1. reaction Mo(acac)3(g) + 9 HCOOH(g) → Mo(s) + 24 CO(g) + 39/2 H2(g), acac: acetylacetonate: ωB97M(2) with measured sublimation enthalpies (remark: the same calculation in ωB97M-V missed its lab check) ΔrH(298 K) 20.66 eV
2. reaction Ru(Me-amd)2(CO)2(g) + 1/2 SiH(CH3)3(g) → Ru(s) + 1/2 Si(CH3)3(N(C(CH3)(NCH3))(CH3))(g) + 2 CH3NHCHCH2(g) + 2 CO(g) + 1/2 N2(g), Me-amd: N,N'-dimethylacetamidinate: CCSD(T) with measured sublimation enthalpies ΔrH(298 K) 1.48 eV
3. reaction Rh(CH2CHCH2)(CO)2(g) → Rh(s) + 1/2 CH3CHCH2(g) + 1/2 CH2CCH2(g) + 2 CO(g): CCSD(T) with measured sublimation enthalpies ΔrH(298 K) 0.83 eV
4. reaction Ir(C2H4)2(acac)(g) + 47/4 O2(g) → Ir(s) + 9 CO2(g) + 15/2 H2O(g), acac: acetylacetonate: CCSD(T) with measured sublimation enthalpies ΔrH(298 K) -53.27 eV